{"compound": "LaYPt2 (010) surface", "space_group": "Amm2", "system": "3.8 Å slab", "method": "DFT (PBEsol)", "density of states within about 0.2 eV of the Fermi energy [states/eV per atom]": 0.720}
{"compound": "MgCr4S8", "space_group": "R-3m", "system": "Ti substituting for Cr (site 2 of 2), 1 in 8", "method": "DFT (r2SCAN)", "density of states within about 0.4 eV of the Fermi energy [states/eV per atom]": 0.365, "degree of spin polarisation around E_F [%]": 80.64, "total spin moment m_s of the cell [μ_B]": 18.03, "maximum site-projected spin moment [μ_B]": 2.821}
{"compound": "In2GaP2Sb (010) surface", "space_group": "Cm", "system": "4.2 Å slab", "method": "r2SCAN+SOC", "EA [eV]": 3.53}
{"compound": "WPt5Cu4 (110) surface", "space_group": "P4/mmm", "system": "3.9 Å slab", "method": "hybrid DFT (HSE06)", "density of states within about 0.2 eV of the Fermi energy [states/eV per atom]": 0.645}
{"compound": "In7GaGeP7", "space_group": "P1", "system": "intermediate pair configuration", "method": "DFT (r2SCAN)", "calculated largest eigenvalue gap in the neighborhood of the Fermi level [eV]": 0.605, "calculated energy gap between occupied and unoccupied states [eV]": 0.000}
{"compound": "molybdenum dioxide (MoO2)", "space_group": "Fm-3m", "system": "(111)-oriented surface, 8.5 Å slab", "method": "DFT (r2SCAN)", "remark": "doubtful: two programs disagree under PBEsol", "magnetic moment [μB/atom]": 0.67}
{"compound": "Hf3AlN", "space_group": "Cmcm", "system": "Cd_Hf (14-fold site), sublattice concentration 1/18", "method": "OFR2", "density of states within about 0.4 eV of the Fermi energy [states/eV per atom]": 0.510}
{"compound": "Ni4Te3SO4", "space_group": "I4mm", "method": "AM05", "magnetic moment [μB/atom]": 0.02}
{"compound": "La3PSe2", "space_group": "P-3m1", "system": "neutral Se vacancy, 24-atom cell, from the pure elements", "method": "vdW-DF2", "formation energy [eV]": 4.70}
{"compound": "ScCuOS (11-20) surface", "space_group": "R-3m", "system": "5.4 Å slab", "method": "DFT (r2SCAN)", "EA [eV]": 3.31}
{"compound": "Fe4CoPt2Ni", "space_group": "P4mm", "system": "(110) surface, 7.5 Å film", "method": "hybrid DFT (HSE06)", "density of states within about 0.2 eV of the Fermi energy [states/eV per atom]": 0.262, "degree of spin polarisation around E_F [%]": -41.67, "maximum site-projected spin moment [μ_B]": 3.550}
{"compound": "Ga6P5As", "space_group": "P31m", "system": "Sn substituting for P (site 2 of 2), 1 in 15", "method": "DFT (r2SCAN)", "ΔE_sub [eV]": 2.41}